DFT results

transition-state theory on optB88-vdW//r²SCAN+rVV10 gives the reaction Hf(NMe2)4 → Hf(NMe2)3* + NMe2* (Hf(NMe2)4 = tetrakis(dimethylamido)hafnium) at a full inhibitor layer of 1,3-dimethylimidazol-2-ylidene (bound by IMe → C5H7N2* + ½ H2; 3.8 per nm²), less one molecule per cell, on bare Ru(0001) slab (1.57 nm² cell, gas at 10 Pa) (remark: not checked against measurements; from a constrained structure, not a true saddle; the final products' energy is unknown; with estimated vibrations) a log10 of the site-normalized net reaction rate in s⁻¹ at 150 °C, with competing channels neglected of -55.6, a log10 of the site-normalized net reaction rate in s⁻¹ at 250 °C, with competing channels neglected of -46.3 and a log10 of the site-normalized net reaction rate in s⁻¹ at 350 °C, with competing channels neglected of -39.9. transition-state theory on rev-vdW-DF2//r²SCAN+rVV10 gives the reaction aniline → NHPh* + H* (by N-H scission) on amorphous Al$_{2}$O$_{3}$ with 7.2 OH per 100 Å² of surface (1.11 nm² cell, gas at 10 Pa) (remark: this method missed its lab check on sticking probabilities; one patch of a glass that a learned potential made; other bonds change too; the product can fall back, so it assumes a further step that takes 1 s; the slab has a lower form; with estimated vibrations) a log10 of the site-normalized net reaction rate in s⁻¹ at 150 °C, with competing channels neglected of -7.6, a log10 of the site-normalized net reaction rate in s⁻¹ at 250 °C, with competing channels neglected of -8.4, a log10 of the site-normalized net reaction rate in s⁻¹ at 350 °C, with competing channels neglected of -9.4 and a log10 of the site-normalized net reaction rate in s⁻¹ at 450 °C, with competing channels neglected of -10.0.